First-principles data

δ-titanium(II) hydride, substitutional niobium on the titanium site, 1 out of 8 by PBE (remark: doubtful: the average over energy may be far from the value at the Fermi level itself, and can even change the other way) → density of states within about 0.4 eV of the Fermi level 0.467 states/eV per atom